DFT results

[DFT-PBEsol] (101) surface of α-cristobalite SiO₂ with 4.9 Q³ silanols/nm², band of the bend of OH bonded to Si (mixed with the Si-O stretch of OH bonded to Si; motion of the slab's own bonds; the higher in wavenumber of 2 such; 2 modes per cell) at the reacting site after the step O-SiMe3* + AlCl3 → O-AlCl2* + SiMe3Cl (earlier: SiMe3(NMe2) binds at O-H and loses NMe2 as HNMe2), lateral cell size 1.6 nm² (remark: not checked against measurements; the product may have lower forms; rough, from few k-points): in-plane infrared intensity Ix + Iy per cell = 310 km/mol